Simulation summary

Ba8Bi3C6H6Te3I4F15 [P3] by rev-vdW-DF2 -> net magnetization 0.0 Bohr magnetons per atom
Al2TiB6 [P6/mmm] by r2SCAN -> net magnetization 0.0 Bohr magnetons per atom
Co7Fe [Fm-3m] by r2SCAN -> net magnetization 1.9 Bohr magnetons per atom
GeSiTe3 [P-31m] by r2SCAN+rVV10 -> net magnetization 0.0 Bohr magnetons per atom